Computed values

crystal	symmetry	system	method	electronic mean free path ℓ at 300 K [nm]
L21 ScAu2Al	-	-	r2SCAN meta-GGA	2.826
Zr3Ir2NiZnAl2	Amm2, #38	on the lattice of Ti3Ir2NiZnAl2	r2SCAN meta-GGA	5.660
Li3Ga	Fm-3m, #225	on the lattice of Li3Au	r2SCAN meta-GGA	7.176
AuSb	P6_3/mmc, #194	-	DFT (PBEsol)	7.353
ZnCd2	Fm-3m, #225	on the lattice of ZnSn2	r2SCAN meta-GGA	7.270
HfTiB4	P6/mmm	1 + 1 superlattice	r2SCAN meta-GGA	40.37